crystal; case; theory; average Pb-host bond distance d_avg (surface atomic layer) [Å]; average length of the Pb–host bonds in the third atomic layer, in the trough between dimer rows [Å]; mean Pb–host bond length at a layer-4 site between the dimer rows [Å]; average Pb–host bond length for Pb in the sixth atomic layer [Å]; mean Pb–host bond length in the ninth atomic layer [Å]
clean strained Ge(001)-(2×1), ε∥ = −3.0%; neutral Pb atom on Ge's site, 1.20 nm² supercell; r2SCAN+rVV10; 2.80; 2.65; 2.63; 2.62; 2.60